First-principles data

Crystal	Case	Theory	Remark	ΔE_seg of the lowest-energy segregation site vs. the most stable bulk W site (negative = favourable) [eV]
H at the Σ9 (114)[11̄0] symmetric tilt boundary in body-centred cubic W	number of solute atoms per unit GB area = 1.17 nm⁻²	GGA-PBEsol	the same calculation in r2SCAN missed its lab check	-1.12